cyclo[C(CHC)CHCCHCHCH]_ads → cyclo[C(CHC)CCCHCHCH]_ads + H_ads at the ruthenium (10-11) surface / harmonic transition-state theory on r²SCAN+rVV10//rev-vdW-DF2 (remark: the same calculation in rev-vdW-DF2 missed its lab check on barriers) / log10 of the forward rate constant in s⁻¹ at 200 °C 7.5 / log10 of the forward rate constant in s⁻¹ at 300 °C 8.5 / log10 of the forward rate constant in s⁻¹ at 400 °C 9.3 / log10 of the reverse rate constant in s⁻¹ at 300 °C, per site at unit coverages 5.2